Calculated properties

- Bi₈TiF₆ (111) [P4/nmm, no. 129]: r2SCAN meta-GGA (remark: perhaps lowered by a distortion) specific surface energy 0.12 J/m²
- NaTlS [Pnma, no. 62]: DFT (PBEsol) bulk modulus B_0 31 GPa
- Sc₂Hf₃Si₃C (101̄1) [P6₃/mcm, no. 193]: r2SCAN meta-GGA specific surface energy 1.90 J/m²
- GaGeCN [R3m, no. 160]: r2SCAN meta-GGA volume per atom 11.7 Å^3/atom
- KNd2AlO5 [I4/mcm], temperature: 300: Boltzmann equation in PET-OMat, on a structure that the potential relaxed and DFT didn't coherence (tunnelling) conductivity normalised to total κ_L at 300 K (BTE, MLIP force constants) 14.88 %, relative weight of the four-phonon channel in the scattering of phonons that carry heat, from MLIP-based Boltzmann transport at 300 K 9.3 %, MLIP-BTE mean free path Λ_50 at 50% thermal conductivity accumulation at 300 K 9.3 nm, lattice thermal conductivity κ_a at 300 K (Boltzmann transport, ML potential) 2.45 W/m·K, κ_ph,b (300 K, MLIP + BTE) 2.45 W/m·K, κ_L,c(300 K) from MLIP + phonon BTE 3.19 W/m·K
- La₃Cu₃Bi₂Sb₂ [I2₁3, no. 199], temperature: 300, bands: hse06, carriers: holes, doping: 19: strained cells' stresses (r2SCAN+rVV10) input longitudinal modulus for the AMSET calculation 140 GPa
- Ti₃Co₂Cu₂Sb₄ (100) [P4̄m2, no. 115], spin-unpolarized: r2SCAN meta-GGA (remark: may be polar) specific surface energy 1.47 J/m²
- AlS (aluminum monosulfide) [R3̄m, no. 166]: optB86b-vdW net magnetic moment μ 0.00 μB/atom